Crystal & Space group & Case & Theory & Energy of substitution [eV] \\
\hline
Mg$_3$CdZn$_4$S$_8$ & #156 & Li substituting for Mg (Li$_{\mathrm{Mg}}$) (site 1 of 3), 1 in 9 & PBEsol & 1.98 \\
PtPdCu$_6$ & #123 & Mn substituting for Pd (Mn$_{\mathrm{Pd}}$), 1 in 4 & PBEsol & 0.84 \\